Ra₂CrN₃ (P1̄)
functional: r2SCAN meta-GGA
energy separation between the two highest valence bands: 1.16 eV

Rb₂PtTeSe (Imm2)
functional: r2SCAN+rVV10
energy separation between the two highest valence bands: 0.37 eV